Calculated properties

r2SCAN molecular dynamics gives the As primary knock-on atom (PKA) in AlAs (aluminum arsenide) (F4̄3m) (single 14.3 eV recoil along [1 0.08 0.09] in a 144-atom cell at 0 K, 4-fold Al coordination, launched 55° from the vector to a bonded neighbour, initial line of flight passing 1.5 Å from the Al atom 4.5 Å ahead) a time of the highest potential energy of 165.4 fs, a distance of the struck atom from its site (at the highest potential energy) of 3.68 Å, a closest Al-Al approach in the cell of 2.61 Å, a closest Al-As approach in the cell of 2.08 Å and a closest As-As approach in the cell of 2.15 Å.

r2SCAN molecular dynamics gives a recoiling Si atom in Si2N2O (sinoite structure, axes c < b < a, bonded to 3 N and 1 O, 200-atom cell at 0 K, kicked about 3° off [100], 59° from pointing at a bonded neighbour, on a line that passes 1.5 Å from the N atom 0.9 Å ahead, one trajectory after a recoil of 51.4 eV) a time of the highest potential energy of 83.2 fs, a distance of the struck atom from its site (at the highest potential energy) of 4.68 Å, a closest N-N approach in the cell of 2.37 Å, a closest N-O approach in the cell of 1.83 Å, a closest N-Si approach in the cell of 1.41 Å and a closest O-O approach in the cell of 2.03 Å.

r2SCAN molecular dynamics predicts that a recoiling In atom in InP (F-43m) (bonded to 4 P, 144-atom cell at 0 K, kicked about 3° off [-1-1-1], 68° from pointing at a bonded neighbour, on a line that passes 2.2 Å from the P atom 4.4 Å ahead, one trajectory after a recoil of 10.9 eV) (remark: may be off, as a trajectory didn't conserve energy well) has a time of the highest potential energy of 246.4 fs, a distance of the struck atom from its site (at the highest potential energy) of 4.41 Å, a closest In-In approach in the cell of 2.62 Å, a closest In-P approach in the cell of 2.33 Å and a closest P-P approach in the cell of 3.33 Å.

r2SCAN molecular dynamics gives the O primary knock-on atom (PKA) in HfO₂ (hafnia) (baddeleyite-type monoclinic phase with a < b < c and β = 99°, 192-atom cell, T = 0 K, one run, primary knock-on atom bonded to 3 Hf, launched with 22.6 eV at ~3° off [010] and 40° from head-on with a bonded neighbour, aimed to miss the O atom 2.5 Å ahead by 1.2 Å) a time of the highest potential energy of 27.7 fs, a distance of the struck atom from its site (at the highest potential energy) of 3.10 Å, a closest Hf-Hf approach in the cell of 2.96 Å, a closest Hf-O approach in the cell of 1.53 Å and a closest O-O approach in the cell of 1.26 Å.